Crystal	Functional	Remark	Electron barrier from the lower sheet into the upper [eV]
ZrS2/Mo0.25W0.75Se2 van der Waals heterostructure	r2SCAN+rVV10 with HSE06 band edges	-	-1.34
ZrSe2/WSeTe van der Waals heterostructure	r2SCAN+rVV10 with HSE06 band edges	unreliable, as it has next to no gap	-1.38
HfS2/PtS2 van der Waals heterostructure	r2SCAN+rVV10 with HSE06 band edges	-	-0.580
MoTeS/HfS2 van der Waals heterostructure	r2SCAN+rVV10 with HSE06 band edges	-	0.112
AlOCl/In2Se3-oct van der Waals heterostructure	r2SCAN+rVV10 with HSE06 band edges	-	4.02
HfSe3/PtS2 van der Waals heterostructure	r2SCAN+rVV10 with HSE06 band edges	-	-0.426
CdBr2/HfNI van der Waals heterostructure	r2SCAN+rVV10 with HSE06 band edges	-	0.304
PbI2/Mo0.25W0.75Se2 van der Waals heterostructure	r2SCAN+rVV10 with HSE06 band edges	-	-0.651
PtS2/InSe van der Waals heterostructure	r2SCAN+rVV10 with HSE06 band edges	-	-0.175
antimonene/GaSe van der Waals heterostructure	r2SCAN+rVV10 with HSE06 band edges	-	-0.0382
YOI/WTeSe van der Waals heterostructure	r2SCAN+rVV10 with HSE06 band edges	-	1.48
SnSe/MoSSe van der Waals heterostructure	r2SCAN+rVV10 with HSE06 band edges	-	0.382
PtSeTe/WSi2N4 van der Waals heterostructure	r2SCAN+rVV10 with HSE06 band edges	-	-0.661
ZrS3/ZrNCl van der Waals heterostructure	r2SCAN+rVV10 with HSE06 band edges	-	-0.0912
MoSeTe/PtSeTe van der Waals heterostructure	r2SCAN+rVV10 with HSE06 band edges	-	0.210
HfNBr/PtSeS van der Waals heterostructure	r2SCAN+rVV10 with HSE06 band edges	-	0.573
Mg(OH)2 on PtSe2	r2SCAN+rVV10 with HSE06 band edges	-	2.98
CdPSe3/Bi2Te3 van der Waals heterostructure	r2SCAN+rVV10 with HSE06 band edges	-	1.13
SrFI on WSTe	r2SCAN+rVV10 with HSE06 band edges	-	1.16
MoSTe on PtSe2	r2SCAN+rVV10 with HSE06 band edges	-	0.655
MoSSe/MoS2 van der Waals heterostructure	r2SCAN+rVV10 with HSE06 band edges	-	0.481
Cu2WS4/BiOBr van der Waals heterostructure	r2SCAN+rVV10 with HSE06 band edges	-	0.961
MoSeTe/ZrSSe van der Waals heterostructure	r2SCAN+rVV10 with HSE06 band edges	unreliable, as it has next to no gap	1.29
MoSeTe on PdS2	r2SCAN+rVV10 with HSE06 band edges	-	0.534